[rev-vdW-DF2] ordered W0.5Mo0.5Te2 in #51, two-dimensional structure, 1L nanosheet: E_vac − E_VBM = 4.90 eV
[PBEsol] ordered Mg0.2Cd0.4Zn0.4Te (11-20) surface in #160, 8.9 Å thick: E_vac − E_VBM = 5.37 eV
[r2SCAN+D3(BJ)] CdGeBr6 in #146, two-dimensional structure, N = 2 layers: E_vac − E_VBM = 7.25 eV
[LDA] alpha-cristobalite silicon dioxide (100) surface, 5.0 Å thick: E_vac − E_VBM = 8.89 eV [experimental value: SiO2 (amorphous): ionisation energy = 9.4 eV]
[PBEsol+D3(BJ)] ordered Mg0.25Cd0.25Zn0.5O (11-20) surface in #156, 6.7 Å thick: E_vac − E_VBM = 5.87 eV
[LDA] Sb2STe2 in R3m, sheet, 1 layer (remark: doubtful): E_vac − E_VBM = 5.07 eV
[PBEsol] chalcopyrite GaP0.5As0.5 (110) surface, 17.7 Å thick: E_vac − E_VBM = 5.08 eV
[LDA] rock-salt lithium iodide (001) surface, 5.9 Å thick: E_vac − E_VBM = 6.30 eV [experimental value: LiI (Fm-3m): ionisation energy = 7.3 eV (photoemission threshold)]
[PBE] fluorite-type SrCl2 in Fm-3m, (110) surface, 7.3 Å film: E_vac − E_VBM = 5.76 eV
[PBEsol] ordered Sc0.5Ga0.5N (11-20) surface in #156, 5.0 Å thick: E_vac − E_VBM = 4.48 eV
[PBEsol] zinc-blende SiGe in F-43m, (110) surface, 11.7 Å film, hydrogen-capped: E_vac − E_VBM = 4.45 eV
[PBEsol] ordered Ga0.5Al0.5N (11-20) surface in #166, 5.9 Å thick: E_vac − E_VBM = 4.66 eV
[HSE06+D3(BJ)] CdI2-type MgI2 in P-3m1, sheet, 3 layers: E_vac − E_VBM = 7.00 eV
[revTPSS] indium(III) antimonide (110) surface, 9.3 Å thick: E_vac − E_VBM = 4.60 eV [experimental value: ionisation energy = 4.77 eV (single crystal, (110) face, photoelectric threshold)]
[HSE06@PBE] Sn3GeSe4, sheet (remark: doubtful): E_vac − E_VBM = 4.53 eV
[revPBE] ordered GeAs0.5P0.5, two-dimensional structure: E_vac − E_VBM = 5.32 eV